Simulation summary

According to HSE, a Pb-on-Al substitution (Pb_Al) in ZrNiCuAl [F-43m] (1 out of 8) has a density of states within about 0.4 eV of the Fermi level of 0.272 states/eV per atom.
At the r²SCAN level, a Cd-on-In substitution (Cd_In) (next to 11 Au and 1 In) in Au8In3 [C2/m] (1 out of 9) shows a density of states within about 0.4 eV of the Fermi level of 0.268 states/eV per atom.
According to optPBE-vdW, a neutral Ni-site vacancy (V_Ni) in Pd2NiSe4 [Imma] (28 atoms/cell) has a density of states within about 0.4 eV of the Fermi level of 0.589 states/eV per atom.
According to HSE, the (010) face of Pb3Sn2S5 [C2/m] (8.2 Å thick) has a calculated smallest direct gap of 1.645 eV.
According to r²SCAN, the (100) face of RhPd8 [I4/mmm] (8.2 Å thick) has a work function of 4.8 eV.
According to HISS, the (100) face of zinc diarsenide [P4_32_12] (8.0 Å thick) has a calculated smallest direct gap of 1.161 eV. Measurements on bulk ZnAs2 (P21/c) find a band gap of 0.9 eV (298 K).
At the WC level, a Mn-on-Ag substitution (Mn_Ag) (2-fold site) in silver antimony sulfide [P-1] (1 out of 8) shows a net spin moment of the cell of 4 μB and a largest spin moment on one atom of 4.323 μB.
According to HSEsol, the (100) face of Ni2AuGa [Pmma] (8.9 Å thick) has a density of states within about 0.2 eV of the Fermi level of 0.387 states/eV per atom.